DFT results

Calculations on the reaction Rh(acac)2* → Rh(acac)* + acac* on Rh(211) (acac: acetylacetonate) with harmonic transition-state theory on optB88-vdW//rev-vdW-DF2 (remark: the same calculation in rev-vdW-DF2 missed its lab check on barriers) yield a log10(k$_{1}$/s⁻¹), forward step, T = 200 °C of 9.5, a log10(k$_{1}$/s⁻¹), forward step, T = 300 °C of 10.1, a log10(k$_{1}$/s⁻¹), forward step, T = 400 °C of 10.6 and a 300 °C reverse rate constant per site at unit coverages, log10(k/s⁻¹) of 7.1. Calculations on the reaction PH3 → PH2* + H* on dimerized Ge(100)-(2×1) surface saturated with one H atom per dimer atom (1.28 nm² cell, gas at 10 Pa) with transition-state theory on rev-vdW-DF2//r2SCAN+rVV10 (remark: this method missed its lab check on sticking probabilities) yield an Arrhenius E$_{a}$ of the reaction from the adsorbed state at 250 °C of 1.20 eV, a log10 of the surface reaction rate constant relative to the adsorbed state, k in s⁻¹, T = 250 °C of 0.0, a log10 of the back-reaction rate constant in s⁻¹ at 250 °C of 2.1 and a lg(r$_{f}$ / s⁻¹) per site, reverse reaction excluded, T = 250 °C of -8.7.